DFT results

DFT-r2SCAN gives a zinc–selenium divacancy (V_Zn–V_Se) in SeZn (charge 0, atom: Se with 3 Zn at 2.38 to 2.40 Å, 2.3 Å from the defect) a net Bader charge on Se in the ground state of -0.74 e and a change in Se Bader charge relative to the perfect crystal of 0.06 e.